Calculations on RbYF4 [R-3m] with GGA-PBEsol yield a conduction-band effective mass of 0.52 m₀.
With optB86b-vdW, we obtain for LiBiO<sub>3</sub> [#148] a conduction-band effective mass of 0.37 m₀.
Calculations on Zn<sub>3</sub>S<sub>2</sub>Se [#119] with WC yield a conduction-band effective mass of 0.14 m₀.
With GGA-PBE, we obtain for GeSi<sub>4</sub>C<sub>5</sub> [#160] a conduction-band effective mass of 0.33 m₀.